First-principles data

| crystal | case | theory | remark | result |
|---|---|---|---|---|
| H interstitial in amorphous In-Ga-Sn-Zn-O with atomic ratio In:Ga:Sn:Zn = 2:1:1:2 | 145-atom sample no. 6 | HSE06 (relaxed in HSE06) | a learned potential made the glass; not checked against measurements; the RPA puts such levels lower in energy | E_c − E(+1/-1) between the ground-state sites of the two charge states (q = -1: hydride only) -1.15 eV; depth of the thermodynamic transition level ε(+1/-1) below the CBM, using the most stable site for each charge -0.87 eV |
| pristine Cu(111) | Co atom (bonded to 4 C, and to 3 Cu of the surface; one of 2 alike) of intact adsorbed dicobalt hexacarbonyl tert-butylacetylene, coverage 0.67 per nm² | r2SCAN on r2SCAN+rVV10 geometries | partly dissociated, with a bond stretched by over 18% | ground-state QTAIM charge of Co 0.47 e; q_Bader(Co) with the core hole (hole charge included) 0.35 e; number of electrons gained by the adsorbate on core-hole formation from Bader analysis, which overestimates the charge transfer 0.89; spread of initial-state Co 2p3/2 binding-energy shifts over like sites (maximum minus minimum) 0.08 eV |
| amorphous In-Ga oxide (In:Ga = 1:1) | H atom (neighbours Ga at 1.61 Å (which has 3 O), In at 2.07 Å (5 O); nearest O at 2.57 and 2.65 Å) at an O vacancy holding one H (charge 0; as H on metal; the missing O was bonded to 1 In and 2 Ga; nearest metals Ga at 1.8 Å, In at 2.1 Å, Ga at 2.8 Å, In at 3.5 Å and Ga at 3.7 Å) | DFT-r2SCAN | not checked against measurements; a learned potential made the glass; it may ionize in a larger cell; this form is never the stable one in HSE06 | one-third of the trace of the ¹H hyperfine tensor 22.8 MHz; smallest-magnitude principal value of the ¹H hyperfine tensor 19.2 MHz; second-strongest principal hyperfine coupling to the hydrogen-1 nucleus 20.5 MHz; ¹H hyperfine interaction along the principal axis of strongest coupling 28.6 MHz |
| amorphous indium gallium zinc oxide with an atomic ratio of In:Ga:Zn = 1:3:2 | O atom (bonded to 2 In and 1 Ga; 3.83 Å from the defect) at an O vacancy (charge +2; the missing O was bonded to 1 In, 1 Ga and 2 Zn; nearest metals Ga at 2.0 Å, Zn at 2.1 Å, Zn at 2.5 Å, In at 2.7 Å and Ga at 3.5 Å) | DFT-r2SCAN | not checked against measurements; a learned potential made the glass; includes a lasting rearrangement of the glass; without the cell's charged background, about 0.2 eV higher per unit of positive charge; with the core hole its sign may differ | initial-state O 1s core-level binding energy shift relative to the O average in the defect-free film -0.06 eV; O 1s binding energy shift without final-state effects, relative to the same atom in the absence of the defect 0.08 eV |